Simulation summary

crystal; case; functional; remark; C 1s core-level shift relative to C bonded to 3 H and N in gas-phase Sn(NMe2)4 [eV]
amorphous SiO2 with 4.1 OH groups/nm²; "C atom (in C6H18N3Sn; bonded to 3 H and N; one of 6 alike) of the adsorbed product of the step O-H* + Sn(NMe2)4 → O-Sn(NMe2)3* + HNMe2, coverage 0.69 × 10¹⁴ cm⁻²"; PBEsol ΔSCF on r²SCAN+rVV10 geometries; "not checked against measurements; one small patch, and a learned potential made the glass; the surface is metastable, as it has a lower form; the product may have lower forms"; 0.40